Calculated properties

Compound	Symmetry	System	Method	Result
ε1-copper germanide	-	-0.75% isotropic strain within the (001) plane	DFT-HSE06	density of states within about 0.2 eV of the Fermi level 0.212 states/eV per atom; energy relative to the unstrained cell 0.802 meV/atom; mean in-plane stress, positive in tension -1.436 GPa
Nb$_{2}$VMo	#216	-	DFT-HSE06	density of states within about 0.2 eV of the Fermi level 0.903 states/eV per atom; mean Fermi velocity 6.274 10⁵ m/s